Simulation summary

The (100) surface of Ca3Ir4Sn4 in I-43m (8.0 Å film) was studied in GGA-PBEsol, where its DOS near EF (about ±0.2 eV) equals 0.710 states/eV per atom.

The (010) surface plane of orthorhombic Zn5Ni2La in Immm (3.6 Å thick film) was studied in HSE (remark: doubtful: it includes the strain energy of another functional's geometry), where its surface energy equals 1.13 J m⁻².

Within vdW-DF-C09, orthorhombic AlGa5As4Sb2 in Pmm2 is found to have a calculated widest band gap in the vicinity of the Fermi level of 0.249 eV and a calculated HOMO-LUMO gap of 0.249 eV.

Within r²SCAN, the (11-20) surface plane of rhombohedral Au3Sr in R-3m (11.7 Å thick film) is found to have a ⟨dNN⟩ of 2.869 Å, an extent of the slab's atomic coordinates along the surface normal of 9.413 Å and a separation of the closest pair of atoms of 2.758 Å.

BiAsSe3 in R3m was studied in optB88-vdW, where its calculated bandgap energy equals 0.30 eV.

Within r2SCAN+rVV10, Pb substituting for Ga in Ag2Ga2S3Te in C2 (1 in 8) (remark: doubtful: it includes the strain energy of another functional's geometry) is found to have a substitution energy E_sub of 1.75 eV.

Within r²SCAN, the (001) surface plane of orthorhombic Mo2WNb3 in Imma (20.3 Å thick film) is found to have a ⟨dNN⟩ of 2.758 Å, an extent of the slab's atomic coordinates along the surface normal of 18.11 Å and a separation of the closest pair of atoms of 2.721 Å.

orthorhombic Hg3Pd6Mg3La2Sr in F222 was studied in GGA-PBEsol, where its average volume per atom equals 21.2 Å^3/atom.